| Crystal | System | Functional | Effective coordination number of Si | Mean bond length of Si [Å] | Effective coordination number of N | Mean bond length of N [Å] |
|---|---|---|---|---|---|---|
| zinc blende Al0.75Sc0.25N co-doped with 4.17% Zn and 4.17% Si on the cation sites | zero stress, one Al32Sc12Si2Zn2N48 special quasirandom structure (SQS) | r²SCAN+rVV10 | 4.0 | 1.788 | 3.8 | 1.928 |